First-principles data

We ran HSE06 on r2SCAN geometries on H-free amorphous silicon oxycarbide (9% C) with one extra Rh atom (charge +1, Fermi level at mid-gap, mean over cells' lowest sites) (remark: not checked against measurements; the glass is a bond-switching model) and found that its solution energy relative to an isolated Rh atom is -1.65 eV.

We ran PBEsol on r2SCAN geometries on a gold-for-niobium substitution in niobium diboride (P6/mmm) (remark: not checked against measurements) and found that its Au impurity formation energy, referenced to bulk Au and bulk Nb is 5.45 eV.

When the V_Hf–F complex in hafnium carbide (Fm-3m) (F next to 5 Hf and 1 C, host C displaced off the lattice sites, including the vacancy's formation, F taken from HF with release of H2, removed Hf referred to the pure element) is calculated with r2SCAN+rVV10 on rescaled r2SCAN geometries (remark: not checked against measurements), the solution energy without ZPE correction is 6.67 eV and the solution energy including r2SCAN zero-point energy is 6.60 eV.

We ran RPBE on r2SCAN geometries on a zinc-for-carbon substitution in tantalum hemicarbide (P-3m1) (rich limits set by the pure elements or spontaneous vacancies, ignoring other compounds) (remark: not checked against measurements) and found that its solution energy of Zn under Ta-rich conditions, relative to bulk Zn is 4.14 eV and its solution energy of Zn under C-rich conditions, relative to bulk Zn is 6.12 eV.

When Hf on Si's site in NiSi (Pnma) is calculated with RPBE on r2SCAN geometries (remark: not checked against measurements), the Hf impurity formation energy, referenced to bulk Hf and bulk Si is 0.72 eV.

We ran r2SCAN on an excess Ni atom in non-crystalline Si2N2O (charge 0, mean over cells' lowest sites) (remark: not checked against measurements; a learned potential made the glass) and found that its solution energy with respect to elemental bulk Ni is 1.37 eV and its solution energy relative to an isolated Ni atom is -3.22 eV.

We ran RPBE on rescaled r2SCAN geometries on the V_B–F complex in hafnium diboride (P6/mmm) (F next to 3 Hf and 4 B, including the vacancy's formation, F taken from F2 gas, removed B referred to the pure element) (remark: not checked against measurements) and found that its solution energy without ZPE correction is 3.21 eV and its solution energy including r2SCAN zero-point energy is 3.27 eV.

We ran r2SCAN on a substitutional indium impurity in rhenium (P63/mmc) (remark: not checked against measurements) and found that its In defect formation energy (reference: elemental bulk In) is 1.54 eV.